Computed values

We ran PET-OMAD-S (machine-learned potential) on PbSe in Fm-3m (on the lattice of PbS) and found that its bulk modulus is 77 GPa. In the lab, unstrained PbSe (cubic, Fm-3m) shows a bulk modulus of 54 GPa (from single-crystal elastic constants).